First-principles data

* gaseous GaH(OEt), name: ethoxohydridogallium: ωB97M-V//ωB97X-D3(BJ) (remark: not checked against measurements) IP_vert 8.01 eV, adiabatic IE 6.88 eV, vertical EA 1.05 eV, EA_ad 1.58 eV, negative-ion vertical detachment energy 1.98 eV
* gaseous CuBr2, name: copper dibromide: B2GP-PLYP-D3(BJ)//ωB97X-D3(BJ) IP_vert 9.33 eV
* gaseous HfI(NMe2), name: (dimethylamido)iodohafnium: CCSD(T)//ωB97X-D3(BJ) (remark: not checked against measurements) IP_vert 6.81 eV, adiabatic IE 6.60 eV, EA_ad 0.74 eV
* gaseous SnMe3(OMe), name: methoxotrimethyltin: ωB97M-V//ωB97X-D3(BJ) (remark: not checked against measurements) IP_vert 9.15 eV, adiabatic IE 8.56 eV
* gaseous SnOF, name: fluorooxotin: B2GP-PLYP-D3(BJ)//ωB97X-D3(BJ) (remark: not checked against measurements) IP_vert 10.67 eV, vertical EA 2.92 eV, EA_ad 3.20 eV, negative-ion vertical detachment energy 3.53 eV
* gaseous SnH2I, name: dihydridoiodotin: CCSD(T)//ωB97X-D3(BJ) (remark: not checked against measurements) IP_vert 8.21 eV, adiabatic IE 7.53 eV, EA_ad 2.71 eV
* gaseous Ga(NEt2)3, name: tris(diethylamido)gallium: ωB97M-V//ωB97X-D3(BJ) IP_vert 7.42 eV
* gaseous Mo(NtBu)Cl2, name: (tert-butylimido)dichloromolybdenum: B2GP-PLYP-D3(BJ)//ωB97X-D3(BJ) (remark: not checked against measurements; spin-contaminated) IP_vert 8.10 eV
* gaseous AsOCl, name: chlorooxoarsenic: CCSD(T)//ωB97X-D3(BJ) (remark: not checked against measurements) IP_vert 11.06 eV, adiabatic IE 10.86 eV, vertical EA 1.32 eV, EA_ad 1.65 eV, negative-ion vertical detachment energy 1.82 eV
* gaseous GeMe2, name: dimethylgermanium: r2SCAN-D4//ωB97X-D3(BJ) (remark: not checked against measurements; a structure keeps a stray imaginary mode) IP_vert 8.15 eV, adiabatic IE 7.72 eV, vertical EA 0.60 eV, EA_ad 0.69 eV
* gaseous GeH2(thf), name: dihydrido(tetrahydrofuran)germanium: r2SCAN-D4//ωB97X-D3(BJ) (remark: not checked against measurements) IP_vert 7.78 eV, adiabatic IE 6.95 eV, adiabatic electron affinity (anion is a weakly bound complex of fragments) 0.76 eV, vertical electron detachment energy of the weakly bound anionic fragment complex 1.55 eV
* gaseous Rh(CO)(CNMe), name: carbonyl(methyl isocyanide)rhodium: r2SCAN-D4//ωB97X-D3(BJ) (remark: not checked against measurements) IP_vert 6.92 eV, vertical EA 0.91 eV, EA_ad 1.81 eV, negative-ion vertical detachment energy 2.31 eV
* gaseous GeH(NMe2), name: (dimethylamido)hydridogermanium: ωB97M-V//ωB97X-D3(BJ) (remark: not checked against measurements) IP_vert 8.70 eV, adiabatic IE 8.33 eV, EA_ad 0.22 eV, negative-ion vertical detachment energy 0.47 eV
* gaseous InMe(OMe)2, name: dimethoxo(methyl)indium: B2GP-PLYP-D3(BJ)//ωB97X-D3(BJ) (remark: not checked against measurements) IP_vert 9.36 eV, adiabatic IE 8.54 eV, EA_ad 0.91 eV, negative-ion vertical detachment energy 1.83 eV
* gaseous ZrF(NMe2), name: (dimethylamido)fluorozirconium: B2GP-PLYP-D3(BJ)//ωB97X-D3(BJ) (remark: not checked against measurements; a ground state's spin is unsure) IP_vert 6.29 eV, adiabatic IE 6.01 eV, vertical EA 0.60 eV, EA_ad 0.70 eV
* gaseous Mo(PF3), name: (trifluorophosphine)molybdenum: ωB97M-V//ωB97X-D3(BJ) (remark: not checked against measurements; a ground state's spin is unsure) IP_vert 6.70 eV, adiabatic IE 6.04 eV
* gaseous TaHF, name: fluorohydridotantalum: B2GP-PLYP-D3(BJ)//ωB97X-D3(BJ) (remark: not checked against measurements; a ground state's spin is unsure) IP_vert 7.80 eV, adiabatic IE 7.50 eV
* gaseous AlCl2(NCO), name: dichloro(isocyanato)aluminium: PBE0-D3(BJ)//ωB97X-D3(BJ) (remark: not checked against measurements) IP_vert 11.02 eV, adiabatic IE 10.85 eV, EA_ad 1.49 eV, negative-ion vertical detachment energy 2.77 eV
* gaseous RuS, name: ruthenium monosulfide: B2GP-PLYP-D3(BJ)//ωB97X-D3(BJ) (remark: not checked against measurements) IP_vert 8.42 eV
* gaseous MoCl2(PMe3), name: dichloro(trimethylphosphine)molybdenum: r2SCAN-D4//ωB97X-D3(BJ) (remark: not checked against measurements) IP_vert 7.13 eV, adiabatic IE 6.66 eV, vertical EA 0.57 eV
* gaseous ZnMe(SMe), name: (methanethiolato)(methyl)zinc: PBE0-D3(BJ)//ωB97X-D3(BJ) (remark: not checked against measurements) IP_vert 8.61 eV, adiabatic IE 8.44 eV
* gaseous InClI2, name: chlorodiiodoindium: B2GP-PLYP-D3(BJ)//ωB97X-D3(BJ) (remark: not checked against measurements) IP_vert 9.83 eV, adiabatic IE 9.45 eV, EA_ad 2.39 eV
* gaseous RhCp(PMe3), name: (cyclopentadienyl)(trimethylphosphine)rhodium: PBE0-D3(BJ)//ωB97X-D3(BJ) (remark: not checked against measurements; a ground state's spin is unsure) IP_vert 5.95 eV, adiabatic IE 5.62 eV, vertical EA 0.32 eV, EA_ad 0.65 eV
* gaseous RuHCl3, name: trichlorohydridoruthenium: ωB97M-V//ωB97X-D3(BJ) (remark: not checked against measurements; a ground state's spin is unsure) IP_vert 9.71 eV, adiabatic ionisation energy to the rearranged cation 9.31 eV, vertical EA 2.81 eV, EA_ad 3.53 eV, negative-ion vertical detachment energy 3.80 eV